DFT results

formula	space group	case	theory	density of states N(E) averaged over approximately EF ± 0.4 eV [states/eV per atom]
MgPd4Sn2	R-3m	-	r2SCAN	0.445
Cu5Mg	F-43m	-	r2SCAN+D4	0.342
As2B3InP2	Amm2	point defect Se_As, 1-in-18 replacement	r2SCAN+SOC	0.116
Hf3S2Se8Ta2	Cm	-	r2SCAN+D3(BJ)	0.282
TaNb2Ir	P42/mmc	neutral Ta vacancy, 32-atom cell	PBEsol	0.746
Au2Nb5Zr	P-4m2	-	LDA	1.083
AgPt3	I4/mmm	point defect Pb_Ag, 20% Pb substitution	r2SCAN+SOC	0.952
GaIrZr4	P4/mcc	neutral point defect V_Zr, 24-site supercell	rev-vdW-DF2	1.154